[DFT-r2SCAN] As substituting for Si at the Σ7 (321)[-111] symmetric tilt grain boundary in diamond-cubic Si, substituting for Si 1.6 Å from the boundary plane, charge +1, one solute atom per 1.66 nm² (remark: not checked against measurements; no finite-size charge correction): segregation energy relative to a substitutional site in bulk Si (negative = favorable segregation) = -0.14 eV